Within DFT (PBE), MoCrSb4 (No. 3) (-2% biaxial strain in the (010) plane) is found to have a density of states within about 0.4 eV of the Fermi level of 0.624 states/eV per atom, a largest spin moment on one atom of 2.631 μB, an energy relative to the unstrained cell of 10.96 meV/atom and a mean in-plane stress, positive in tension of -3.889 GPa. TiTaNbC3 (No. 164) (P-3m1 order with 0% unlike pairs) was studied in DFT (PBE), where its density of states within about 0.4 eV of the Fermi level equals 0.334 states/eV per atom and its energy relative to the P3m1 order equals 1.380 meV/atom. Within DFT (PBE), AuAg9In2 (No. 65) (-0.8% uniaxial strain along [100]) is found to have a density of states within about 0.4 eV of the Fermi level of 0.287 states/eV per atom. Mg5Co9P7 (P-6) (+2% uniaxial strain along [0001], other dimensions held) was studied in SCAN, where its density of states within about 0.4 eV of the Fermi level equals 0.621 states/eV per atom.